First-principles data

| Crystal | Symmetry | Case | Method | Remark | Result | experimental value |
|---|---|---|---|---|---|---|
| TiNbAlN | P-6m2 | neutral Nb antisite on the Al site (Nb_Al) (next to 6 Al and 6 Ti), 32-site supercell | r2SCAN | - | density of states within about 0.4 eV of the Fermi level 0.464 states/eV per atom | - |
| BaMgAuAg | R3m | (11-20) face, 7.1 Å slab | r2SCAN | - | surface energy 0.67 J/m2 | - |
| Ga6AlBP4Sb4 | Cm | - | PET-OMAD-S (machine-learned potential) | - | shear modulus (Hill average) 35.02 GPa; Young's modulus (Hill average) 89.07 GPa; highest zone-centre vibration of the computed cell 636.9 cm⁻¹; energy of mixing from Ga3AlP2Sb2 and Ga3BP2Sb2 in the R3m structure 1.628 meV/atom; Poisson's ratio (Hill average) 0.272; Vickers hardness (empirical estimate) 5.287 GPa | - |
| NbRh | P21/m | (010) surface, 11.4 Å film | HSE03 | - | calculated band gap 0.00 eV | bulk NbRh (phase not stated): band gap = 0 eV (a metal, no gap) |
| Al7P2As5 | Imm2 | neutral vacant As site (Va_As) (site 3 of 3), 28-site supercell | r2SCAN | - | calculated widest gap near the Fermi level 0.612 eV; calculated gap between filled and empty levels 0.157 eV | - |
| InAl2Sb3 | Cc | (010) face, 6.7 Å slab | WC | - | ionization energy 4.80 eV | - |
| UOs2Si2 | C2/m | neutral vacant Si site (Va_Si), 30-atom cell, chemical potentials of the pure elements | SOGGA | doubtful: it includes the strain energy of another functional's geometry | defect formation energy 3.92 eV | - |
| Ag8Cu | C2/m | (100) face, 8.7 Å slab | vdW-DF3-opt2 | - | work function 4.69 eV | - |
| Ta3AlC2 MAX phase | - | - | r2SCAN | - | density of states within about 0.4 eV of the Fermi level 0.171 states/eV per atom | - |
| TiCo | Pnma | (100) face, 5.2 Å slab | PBEsol | - | density of states within about 0.2 eV of the Fermi level 0.832 states/eV per atom | - |
| Ba2IrO3 | Immm | (010) face, 8.0 Å slab | HSE06 | - | density of states within about 0.2 eV of the Fermi level 0.358 states/eV per atom | - |
| Cs2CuAuBr6 | I4/mmm | (100) face, 7.5 Å slab | HISS+SOC | - | calculated smallest direct gap 2.457 eV | - |
| Mg4Zn3 | R-3 | neutral vacant Zn site (Va_Zn), 28-site supercell | HISS | - | density of states within about 0.4 eV of the Fermi level 0.262 states/eV per atom | - |
| Rh2Pt | I4/mmm | (100) face, 5.4 Å slab | WC | - | work function 4.85 eV | - |
| Mg4Bi3 | I-43d | Ag substituting for Mg, 6.25% Ag | r2SCAN | - | lattice constant a 9.033 Å; mean distance from the doped site to its 9 nearest neighbours 3.113 Å; change in volume per atom 1.263 % | - |
| Pb3CdSeTe3 | Amm2 | (010) surface, 17.6 Å film | PBEsol | - | electron affinity 4.15 eV | - |